Calculated properties

Task: estimate the HISS result for Co on Ti's site in anatase TiO2 (space group I41/amd) (net spin 1 μB at charge 0 and 2 μB at charge -1, in a metastable form at charge -1) (remark: the same atoms are lower as another defect; a lower electronic state was found; this method missed its lab check).
Answer: trap level Et − Ev (0/-1) 1.56 eV and trap depth Ec − Et (0/-1) 2.91 eV

Task: estimate the RPBE result for diffusion of the pair of substitutional Co and a vacancy on Cu sites along the (112)[1-10] symmetric tilt grain boundary in θ-CuAl2 (remark: not checked against measurements).
Answer: defect segregation energy with respect to bulk CuAl2 (negative = bound) -1.06 eV

Task: estimate the DFT-r2SCAN result for one extra Sb atom in phosphosilicate glass whose P:Si atomic ratio is 1:8 (in the -1 charge state, mean over the most stable site of each cell) (remark: this method missed its lab check; the glass is a bond-switching model).
Answer: nearest-neighbour distance from Sb 2.07 Å

Task: estimate the PBEsol ΔSCF on r2SCAN+rVV10 geometries result for a C atom (bonded to 3 H and Al) of intact adsorbed AlMeCl2 on Ru(0001), with a quarter layer of O in hcp hollows (2×2) (coverage 0.99 per nm²) (remark: its lab check passed, but had no case like this; the hole is probably overscreened in this small cell).
Answer: C 1s core-level binding energy relative to EF (calibrated against one experimental peak) 283.77 eV

Task: estimate the DFT-r2SCAN result for an In atom (bonded to 6 O; to 5 O without the defect; 2.49 Å from the defect) at interstitial H (charge -1; as a hydroxyl; nearest metals Zn at 2.3 Å, In at 2.5 Å, Zn at 2.5 Å, Zn at 2.7 Å and In at 3.0 Å) in amorphous In-Zn-O with In:Zn = 1:1 (remark: such values missed their lab check, which had only other elements; a learned potential made the glass; it may ionize in a larger cell; metals trap two of the electrons, and in HSE06 such forms are almost never as stable as charge +1; includes a lasting rearrangement of the glass).
Answer: ¹¹⁵In nuclear quadrupole coupling constant (C_Q) 82 MHz and EFG asymmetry parameter η 0.85

Task: estimate the PBEsol on r2SCAN geometries result for a Nb interstitial in TiB2 (space group P6/mmm) (remark: not checked against measurements; may not be converged with the cell's size; it pushes an atom of Ti off its site).
Answer: solution energy of Nb relative to bulk Nb 11.32 eV

Task: estimate the PBEsol on r2SCAN geometries result for an extra Pd atom in hydrogenated amorphous silicon carbonitride (SiCN:H) with 39% H (charge -1, Fermi level at mid-gap, mean over cells' lowest sites) (remark: not checked against measurements; the glass is a bond-switching model).
Answer: solution energy referenced to bulk Pd 2.11 eV and dissolution energy with respect to a free Pd atom -2.33 eV

Q: What does DFT (LDA) give for layered hexagonal (held flat) GaN with Ca on 16.7% of the cation sites and Ti on 16.7% of the cation sites (clamped to the wurtzite phase's (0001) plane at 0% biaxial strain, one quasi-random Ga32Ca8Ti8N48 cell) (remark: not checked against measurements)?
A: The energy relative to the wurtzite film is 363.7 meV per formula unit.

Q: What does DFT-PBEsol give for a single Zn adatom on bare InP(110) (remark: the same calculation in r2SCAN+rVV10 missed its lab check on metal adatoms; the adatom is metastable, as it's lower once it enters or rearranges the surface)?
A: The energy of adsorption from the free atom (negative for stable adsorption) is -1.010 eV.

Task: estimate the r2SCAN+rVV10 result for the band of the wag of NH2 bonded to Ga and Hf (one mode per cell) at the reacting site after the step N-H* + HfCl4 → N-HfCl3* + HCl on GaN(10-10) slab with a single H adsorbed on every top-layer N and a single NH2 on every top-layer Ga (computational cell 1.0 nm² in area) (remark: the product may have lower forms).
Answer: participation of the named motion in the band 68 %

Task: estimate the r2SCAN-D4//ωB97X-D3(BJ) result for the gas-phase dissociative electron attachment e⁻ + Mg(tBu)2 → Mg(tBu)⁻ + tBu (remark: not checked against measurements).
Answer: thermochemical threshold Eth(0 K) 0.68 eV

Task: estimate the DFT-r2SCAN result for an O atom (bonded to 1 In and 2 Zn; 3.01 Å from the defect) at an O vacancy (charge 0; the missing O was bonded to 1 In, 1 Ga and 2 Zn; nearest metals Ga at 1.6 Å, Zn at 1.7 Å, In at 2.1 Å, Zn at 2.6 Å and Ga at 3.3 Å) in amorphous In-Ga-Zn-O (In:Ga:Zn = 1:1:4) (remark: not checked against measurements; a learned potential made the glass; with the core hole its sign may differ).
Answer: O 1s BE shift (initial state only) vs. mean O BE of the defect-free film -0.06 eV and defect-induced initial-state shift in the O 1s binding energy of the same atom 0.07 eV

Task: estimate the LAK on r2SCAN geometries result for a Ga atom (bonded to 6 O; 3.65 Å from the defect) at interstitial H (charge +1; as a hydroxyl; nearest metals Ga at 2.5 Å, Ga at 2.6 Å, Ga at 2.6 Å, Ga at 3.1 Å and Ga at 3.2 Å) in amorphous In-Ga-Zn-O (In:Ga:Zn = 1:4:1) (remark: such values missed their lab check; a learned potential made the glass).
Answer: ⁷¹Ga C_Q 13.6 MHz

Q: What does PBE0-D3(BJ) on r2SCAN+rVV10 geometries give for one HCl molecule in vitreous GeSe2 (deepest energy well in a single cell, centered 3.51 Å from the closest atom of the undisturbed matrix, with a closest contact of 2.40 Å between H and Se) (remark: not checked against measurements; a learned potential made the glass)?
A: The insertion energy (from the gas phase, negative when bound) is -0.49 eV.

Q: What does binary-encounter-Bethe (BEB) theory on G0W0 levels//ωB97X-D3(BJ) give for gaseous ZnEtCl (name: chloro(ethyl)zinc) (remark: not checked against measurements)?
A: The electron energy at the peak of the ionisation cross section is 76 eV.

Q: What does RPBE ΔSCF on r2SCAN+rVV10 geometries give for a surface Cu atom (bonded to 9 Cu, and to Al of the adsorbate; level with the adsorbate-free surface's top heavy atom; one of 2 alike) beside the adsorbed product of the step AlMe2(OiPr) → AlMe(OiPr)* + Me* on bare Cu(111) (coverage 1.14 per nm²) (remark: its lab check passed, but had no case like this; the product may have lower forms)?
A: The Cu 2p3/2 core-level binding energy relative to EF (calibrated against one experimental peak) is 932.95 eV and the binding energy offset of the copper 2p3/2 photoemission peak from the substrate's own peak is 0.14 eV.

Task: estimate the r2SCAN+rVV10 result for the etch step COF2(g) → COF (on 1 Si) + F (on 1 Si) (COF2 breaking its C-F bond) on bare Si(111), with adatoms and rest atoms (2×2) (1.54 nm² cell) (remark: not checked against measurements; a barrierless path may exist; a higher saddle may lie on the way; other bonds change too; the path starts from an adduct; the saddle covers only a later part of the step; the saddle covers only part of the step).
Answer: backward reaction barrier 2.81 eV

Q: What does DD-r2SCAN give for Cr incorporated on the B sublattice in c-BN (total magnetic moment 2 μB for q = +1 and 3 μB for q = 0)?
A: The generalized coordinate change ΔQ, charge states +1/0 is 1.10 amu^½ Å and the maximum atomic displacement between charge states +1 and 0 is 0.12 Å.

Task: estimate the DFT-r2SCAN result for an In atom (bonded to 5 O; to 6 O without the defect; 2.57 Å from the defect) at an O vacancy (charge 0; the missing O was bonded to 3 In; nearest metals In at 1.6 Å, In at 2.2 Å, In at 2.6 Å, In at 2.8 Å and Ga at 3.0 Å) in amorphous In-Ga-O with In:Ga = 3:1 (remark: such values missed their lab check, which had only other elements; a learned potential made the glass).
Answer: ¹¹⁵In nuclear quadrupole coupling constant (C_Q) 242 MHz and EFG asymmetry parameter η 0.60

Task: estimate the PBEsol on HSE06 geometries result for F on O's site next to La on Zr's site in monoclinic ZrO2 (space group P21/c) (charge +1, spin 1/2, on the O site with 3 Zr at a mean 2.09 Å, about C1 symmetry, nucleus: O with 1 O at 2.10 Å and 4 Zr at 2.22 to 2.47 Å, 2.1 Å from the atom with the most spin) (remark: a lower, rearranged state exists).
Answer: Fermi contact hyperfine coupling a_iso of ¹⁷O -50.0 MHz, uniaxial hyperfine constant b of the oxygen-17 nucleus (A∥ = a + 2b) -62.1 MHz, e²qQ/h for ¹⁷O -5.80 MHz and ∫(ρ↑ − ρ↓) dV over the atom's Voronoi cell 0.399 electrons

Task: estimate the DFT-r2SCAN result for Ni diffusion by exchange with a vacancy in NbN (space group P-6m2) (Nb-site substitutional–vacancy pair, vacancy also on the Nb site) (remark: not checked against measurements).
Answer: binding energy of the solute–vacancy pair (positive values mean binding) 0.47 eV

Q: What does DFT-PBEsol give for a Br interstitial in cubic CaF2 (at the energy minimum of the migration path) (remark: not checked against measurements)?
A: The ΔV_rel (q = +1, EF = EV) is 33.6 Å³ and the relaxation volume in charge state +1 with the Fermi level at the conduction band minimum is 44.4 Å³.

Task: estimate the rev-vdW-DF2 result for HCN(ads) on NiAl(100) with Al termination (remark: this method missed its lab check).
Answer: adsorption energy ΔE_ads (exothermic negative) -2.45 eV and E_form (ref. CH4(g), NH3(g), H2(g)) 0.76 eV

Task: estimate the DFT-r2SCAN result for a freestanding [2-1-10]-oriented nanowire, 0.87 nm in diameter, of Ti (space group P63/mmc) (10 atoms per unit cell, T = 300 K, transport along the wire axis) (remark: not checked against measurements; magnetic here, unlike the bulk, perhaps spuriously; functionals differ widely on its moments; a lower magnetic state may have been missed).
Answer: ballistic conductance 6.12 G₀, ballistic conductance per unit area 0.804 ×10¹⁵ S/m², ballistic conductance per unit area normalised by its bulk value 1.31, σ/σ_bulk in the constant relaxation time approximation with τ = τ_bulk 1.25 and percentage of ballistic conductance from the spin channel that dominates transport 50 %